DFT results

r²SCAN+rVV10 run on Pr2H2I3Br [P3m1] finished: electron density of states mass = 4.5 m_e, effective density of conduction states at 300 K = 2.4e+20 per cm³, distance to the next conduction band = 0.20 eV, hole mass = 1.6 m_e, hole density of states mass = 2.3 m_e, effective density of valence states at 300 K = 8.9e+19 per cm³
r²SCAN+U+rVV10 run on (NH4)2V3O8 [P4bm] finished: electron density of states mass = 8.0 m_e, effective density of conduction states at 300 K = 5.6e+20 per cm³, distance to the next conduction band of its spin = 0.00 eV, distance to the conduction bottom of the other spin = 0.04 eV, hole mass = 8.7 m_e, hole density of states mass = 7.1 m_e
r²SCAN+U run on trigonal VBaRbF6 [P3m1] finished: electron density of states mass = 18 m_e, effective density of conduction states at 300 K = 1.9e+21 per cm³, distance to the next conduction band of its spin = 2.16 eV, distance to the conduction bottom of the other spin = 1.18 eV, hole mass = 21 m_e, hole density of states mass = 16 m_e
r²SCAN+U run on KMoP2O7 [P21/c] finished: electron density of states mass = 12 m_e, effective density of conduction states at 300 K = 1.1e+21 per cm³, distance to the next conduction band of its spin = 0.00 eV, hole density of states mass = 18 m_e, effective density of valence states at 300 K = 1.9e+21 per cm³, distance to the next valence band of its spin = 0.00 eV
DFT (r2SCAN) run on monoclinic NpNaK2F6 [P2_1/c] finished: electron density of states mass = 0.38 m_e, effective density of conduction states at 300 K = 5.9e+18 per cm³, distance to the next conduction band of its spin = 0.14 eV, distance to the conduction bottom of the other spin = 0.16 eV, hole density of states mass = 28 m_e, effective density of valence states at 300 K = 3.7e+21 per cm³
r²SCAN+rVV10 run on rhombohedral ordered Ba0.8Ca0.2Cl2 [R-3m] finished: electron density of states mass = 2.1 m_e, effective density of conduction states at 300 K = 7.7e+19 per cm³, distance to the next conduction band = 0.05 eV, hole mass = 6.4 m_e, hole density of states mass = 11 m_e, effective density of valence states at 300 K = 8.6e+20 per cm³
r²SCAN+rVV10 run on C14H34B18CoOS4 [P1] finished: electron density of states mass = 5.0 m_e, effective density of conduction states at 300 K = 2.8e+20 per cm³, distance to the next conduction band of its spin = 1.48 eV, distance to the conduction bottom of the other spin = 1.57 eV, hole mass = 5.1 m_e, hole density of states mass = 4.4 m_e
r²SCAN+rVV10 run on triclinic C16H24Cl2N2O4 [P-1] finished: electron density of states mass = 14 m_e, effective density of conduction states at 300 K = 1.3e+21 per cm³, distance to the next conduction band = 2.47 eV, hole density of states mass = 19 m_e, effective density of valence states at 300 K = 2.1e+21 per cm³, distance to the next valence band = 0.68 eV
DFT (r2SCAN) run on trigonal ZrGa5Y3O14 [P321] finished: electron density of states mass = 0.44 m_e, effective density of conduction states at 300 K = 7.3e+18 per cm³, distance to the next conduction band = 1.02 eV, hole mass = 5.1 m_e, hole density of states mass = 12 m_e, effective density of valence states at 300 K = 1e+21 per cm³
r²SCAN+rVV10 run on monoclinic GaIn2TlCl4 [P2/m] finished: electron density of states mass = 0.36 m_e, effective density of conduction states at 300 K = 5.5e+18 per cm³, distance to the next conduction band = 0.07 eV, hole mass = 0.40 m_e, hole density of states mass = 0.54 m_e, effective density of valence states at 300 K = 1e+19 per cm³
r²SCAN+rVV10 run on trigonal AcH2At [P-3m1] finished: electron density of states mass = 1.2 m_e, effective density of conduction states at 300 K = 3.2e+19 per cm³, distance to the next conduction band = 1.48 eV, hole mass = 1.3 m_e, hole density of states mass = 3.0 m_e, effective density of valence states at 300 K = 1.3e+20 per cm³
r²SCAN+U run on triclinic gallium ferrite [P1] finished: electron density of states mass = 12 m_e, effective density of conduction states at 300 K = 1e+21 per cm³, distance to the next conduction band of its spin = 0.01 eV, distance to the conduction bottom of the other spin = 0.05 eV, hole mass = 6.7 m_e, hole density of states mass = 3.7 m_e
r²SCAN+rVV10 run on triclinic C20H20N10NiO2S4 [P-1] finished: electron density of states mass = 7.4 m_e, effective density of conduction states at 300 K = 5e+20 per cm³, distance to the next conduction band = 0.02 eV, hole density of states mass = 18 m_e, effective density of valence states at 300 K = 1.9e+21 per cm³, distance to the next valence band = 0.12 eV
r²SCAN+U run on Fe5Sm3O12 garnet finished: electron density of states mass = 0.65 m_e, effective density of conduction states at 300 K = 1.3e+19 per cm³, distance to the next conduction band of its spin = 0.62 eV, distance to the conduction bottom of the other spin = 0.69 eV, hole mass = 1.8 m_e, hole density of states mass = 2.0 m_e
r²SCAN+rVV10 run on Fr2P3 [Fmmm] finished: electron density of states mass = 0.62 m_e, effective density of conduction states at 300 K = 1.2e+19 per cm³, distance to the next conduction band = 0.52 eV, hole mass = 0.94 m_e, hole density of states mass = 1.2 m_e, effective density of valence states at 300 K = 3.2e+19 per cm³
DFT (r2SCAN) run on monoclinic Cd3O2S [Cc] finished: electron density of states mass = 0.094 m_e, effective density of conduction states at 300 K = 7.2e+17 per cm³, distance to the next conduction band = 3.18 eV, hole mass = 1.1 m_e, hole density of states mass = 1.6 m_e, effective density of valence states at 300 K = 4.9e+19 per cm³